FeCoB2 in Pmn21 by DFT-r2SCAN => calculated bandgap energy 0.00 eV
α-bismuth tantalate by r²SCAN0 => calculated bandgap energy 5.61 eV [lab value: BiTaO4 (phase not stated): band gap = 2.7 eV]
BeSr2O3 in C2/c, no. 15 by r²SCAN+rVV10 => calculated bandgap energy 4.28 eV
Ir32O in P-43m, no. 215, no spin by DFT-r2SCAN => calculated bandgap energy 0.00 eV
Ti12Sn3O32C in C2, no. 5 by r²SCANh => calculated bandgap energy 3.80 eV
Ni48SiB15 in Cm, no. 8, no spin by DFT-r2SCAN => calculated bandgap energy 0.00 eV
Mg2GeS4 in Pnma by DD-RSH-CAM with spin-orbit coupling => calculated bandgap energy 4.26 eV
ScBeLa3S7 in P63, no. 173 by evGW0 => calculated bandgap energy 2.79 eV
Ag2Sr3 in R-3, no. 148 by DFT-r2SCAN => calculated bandgap energy 0.00 eV
Pt7TiCa2As3 in I-4m2, no. 119 by DFT-r2SCAN => calculated bandgap energy 0.00 eV
La2O2Te in I4/mmm by DD-r²SCANH with spin-orbit coupling => calculated bandgap energy 3.11 eV
ZnCuAgGeTe4 in I-4, no. 82 by HSE06+D3 => calculated bandgap energy 0.49 eV